First-principles data

When a sheet of HfVSe4 (space group P2/m) (2 layers) is calculated with GGA-PBEsol, the net magnetization is 0.18 Bohr magnetons per atom. We ran WC on the (100) surface of MnVO4 (space group Pmn21) (5.7 Å film) and found that its net magnetization is 0.66 Bohr magnetons per atom.